Calculated properties

WC run on rhombohedral LaAlS3 in R-3c, No. 167 finished: effective mass of electrons = 0.75 mₑ
HSE06 run on orthorhombic CdHg2SSe2(100) surface in Cmc21, No. 36, thickness t = 19.2 Å finished: calculated min. direct gap = 1.187 eV
PBEsol run on orthorhombic Pt4In3Ga in Fmmm, No. 69 finished: N(E) within ~0.4 eV of EF = 0.397 states/eV per atom
r2SCAN run on orthorhombic MnPt2Zn8(001) surface in Immm, No. 71, thickness t = 10.5 Å (remark: not the ground state) finished: average distance from each atom to its closest neighbor = 2.585 Å, film thickness measured between the outermost atomic centers = 9.309 Å, minimum atomic pair distance r_min = 2.493 Å
rev-vdW-DF2 run on hexagonal Y4As3Te in P63/mmc, No. 194 finished: N(E) within ~0.4 eV of EF = 0.259 states/eV per atom
SCAN0 run on Ba2TiO4 in P21/c, Rh substituting for Ti, 1 in 4 (remark: doubtful) finished: calculated widest gap in the density of states around EF = 3.158 eV
DD-r²SCANH run on tetragonal RbK4CuO2Se in P4/mmm, No. 123 finished: calculated widest gap in the density of states around EF = 3.931 eV, calculated highest occupied to lowest unoccupied eigenvalue gap = 3.931 eV
PBEsol run on RuIrCo3, thin film exposing the (010) face, roughly 7 angstroms thick, using the ordered phase's crystallographic axes, outermost cobalt atoms replaced by rhodium finished: N(E) within ~0.2 eV of EF = 1.525 states/eV per atom, spin polarization near EF = -0.58 %, maximum site-projected spin moment = 1.068 μ_B
HSE06 run on Cs3Rb2CuBi2 in R-3m finished: ρ = 4.855 g cm⁻³, average distance from each atom to its closest neighbor = 3.390 Å, cell length a = 6.460 Å, c lattice constant = 29.84 Å, avg. NN distance (Bi) = 2.600 Å
HSE06 run on monoclinic LaThPt4Si4 in C2/m, No. 12, As atom occupying a Si lattice site (site 2 of 2), sublattice concentration 1/12 (remark: doubtful: it includes the strain energy of another functional's geometry) finished: ΔE_sub = -0.4 eV
HISS+SOC run on orthorhombic Ta3Al(010) surface in Cmcm, No. 63, thickness t = 14.2 Å (remark: doubtful: it includes the strain energy of another functional's geometry) finished: surface energy = 3.1 J/m2
SCAN+rVV10 run on tetragonal HfZnAl2 in P4/mmm, No. 123, In atom occupying a Zn lattice site, sublattice concentration 1/8 finished: N(E) within ~0.4 eV of EF = 0.261 states/eV per atom